First-principles data

Calculations on a C atom (bonded to 3 H and O; one of 3 alike) of intact adsorbed Al(OMe)3 on (101) surface of α-cristobalite SiO2 with a single-silanol density of 4.9 nm⁻² (0.61 nm⁻² coverage) with PBEsol ΔSCF on r2SCAN+rVV10 geometries (remark: not checked against measurements) yield a core-level C 1s binding-energy shift (relative to C bonded to 3 H and O in gaseous Al(OMe)3) of -0.41 eV.